CoAl in Pm-3m, free-standing 0.8 nm thick (110) film, 4 atomic layers, with 8.9 N atoms/nm² adsorbed in an ordered layer on the top face, 300 K, current along [001] / PBEsol (remark: not checked against measurements; the adsorbed layer is unstable against desorbing as molecules) / ballistic conductance per unit width for a Fermi level shift of -0.2 eV 7.19 G₀/nm / ballistic conductance per unit width for a Fermi level shift of -0.1 eV 4.47 G₀/nm / ballistic conductance per unit width for a Fermi level shift of +0.1 eV 5.75 G₀/nm / ballistic conductance per unit width for a Fermi level shift of +0.2 eV 5.56 G₀/nm
AlSb in F4̄3m, phosphorus replacing aluminum (P_Al), defect charge q = 0, n_def = 1 × 10^20 cm^-3, T = 300 K, RTA solution / r2SCAN + T-matrix and Boltzmann transport (remark: this method missed its lab check) / frequency at which the cumulative κL reaches 50% of its total 2.0 THz / Λph at 50% cumulative κph 130 nm
4H-SiC, vacancy–arsenic defect pair (V_C–As_Si), global-minimum configuration found for each charge state / DD-r2SCAN (remark: not checked against measurements) / P_min (q = 0), lowest principal value of the elastic dipole tensor Pij (P > 0 for expansion) -12.6 eV / intermediate eigenvalue of the elastic dipole tensor in charge state 0 (positive for lattice expansion) 5.0 eV / largest eigenvalue of the defect force-dipole tensor at charge 0 (positive when the defect expands the lattice) 13.8 eV
Mo in Im3̄m, Hf replacing Mo at the peak of the γ-surface path for a 1/2[111̄] displacement on (112) / r2SCAN (remark: not checked against measurements) / E_seg at the site nearest the fault plane, negative for binding -0.203 eV
reaction of SiH₂Cl₂ with HCOOH to form SiHCl₂OCHO and H₂ in the gas phase / transition-state theory with Eckart tunneling on CCSD(T)//ωB97X-D3(BJ) (remark: the same calculation in ωB97M-V missed its lab check on rates) / log10(k∞/cm³ molecule⁻¹ s⁻¹) at 100 °C -28.4 / log10(k∞/cm³ molecule⁻¹ s⁻¹) at 200 °C -25.5 / log10(k∞/cm³ molecule⁻¹ s⁻¹) at 300 °C -23.7 / log10(k∞/cm³ molecule⁻¹ s⁻¹) at 400 °C -22.3
aqueous cleavage of the Sb-O bond of Sb(OH)2-OSb(OH)2 (a cluster model of the native oxide of a III-V compound of Sb) by HF, microsolvated by 3 additional waters, etchant at 1 mol L⁻¹, second alternative to the lowest-energy path found, associative mechanism / LC-ωPBE-D3(BJ)/SMD//B3LYP-D4 (remark: this method missed its lab check; rough, as a constrained structure stands in for a saddle) / Δ‡G at 25 °C (greatest increase from the reactants or any preceding local minimum) 48.5 kJ mol⁻¹
Hf substituted at the Ti position in non-crystalline Ti₄₂C₁₇N₄₁, avg. over sites / r2SCAN (remark: a learned potential made the glass) / Bader charge of Hf 2.16 e / volume of the Bader basin of Hf 11.0 Å³ / magnetic moment of the hafnium atom, m(Hf) 0.0 μ_B / first-neighbour distance of the Hf atom 2.06 Å
C-substituted NiAl(110) (one Al replaced in the terminating Al/Ni plane), relaxed C position: off-site / r2SCAN+rVV10 on rescaled rev-vdW-DF2 geometries (remark: the same calculation in rev-vdW-DF2 missed its lab check on pure metals) / formation energy of substitutional C at the Al site with respect to CH₄(g) − 2 H₂(g) and Al(s) 4.95 eV